Simulation summary

At the MACE-MPA-0 (machine-learned potential) level, SnGe4Se3Te2 (I4mm) shows a V/N of 26.1 A^3/atom.

At the DFT (PBEsol) level, SrCu2Se2 (P-3m1) shows an orientationally averaged effective hole mass (harmonic average) of 0.182 mₑ.